Calculated properties

VGa₃ (space group No. 139) | r2SCAN+rVV10 | theoretical density 7.58 g cm⁻³ | ΔE vs. competing phases 62 meV per atom | atomization energy per atom 3.72 eV atom⁻¹ | DOS at EF 0.19 per eV per atom